HSE06+D3 predicts that a 2D sheet of PbMnBr4 (P2/m, #10) (1-layer slab) has an ionization potential of 7.3 eV.